Simulation summary

crystal & space group & method & result \\
\hline
rubidium cadmium rhodium chloride RbCdRhCl$_6$ & P312 & r2SCAN+rVV10 & hole effective mass in the ab plane 6.4 m_e; c-axis hole mass m$_h$,c 14 m_e \\
CsBaPS$_4$ & Pnma & r2SCAN+rVV10 & effective hole mass parallel to b 0.63 m_e; hole effective mass along [100] 1.7 m_e; c-axis hole mass m$_h$,c 17 m_e \\
cobalt chromium sulfide Co$_2$CrS$_4$ & Imma & r²SCAN & effective hole mass parallel to b 0.32 m_e; hole effective mass along [100] 0.65 m_e \\
PbMg(BO$_3$)$_2$ & R$\bar{3}$ & r²SCAN & hole effective mass in the ab plane 2.5 m_e; c-axis hole mass m$_h$,c 32 m_e \\
calcium actinium rhenium oxide CaAcReO$_6$ & P312 & r²SCAN & hole effective mass in the ab plane 2.4 m_e; c-axis hole mass m$_h$,c 2.1 m_e \\
La$_4$Cu$_2$ZnMoO$_{12}$ & C2/m & r²SCAN & m$_h$ at 5° to the (001) plane normal 5.4 m_e; hole effective mass at 5° from the a axis 12 m_e; effective hole mass parallel to b 37 m_e \\
cesium copper zinc fluoride CsCuZnF$_6$ & P312 & r²SCAN & hole effective mass in the ab plane 37 m_e \\
bismuth magnesium oxide BiMgO$_3$ & R3 & r²SCAN & hole effective mass in the ab plane 4.6 m_e; c-axis hole mass m$_h$,c 1.8 m_e \\